Computed values

Task: estimate the ωB97X-D3(BJ) result for gaseous MoCl3(NCMe)2⁻ (quintet, in loosely held pieces, anion of: bis(acetonitrile)trichloromolybdenum) (remark: a ground state's spin is unsure).
Answer: minimum Hirshfeld atomic charge q(Cl) -0.45 e and most positive Hirshfeld charge on a single Cl atom -0.44 e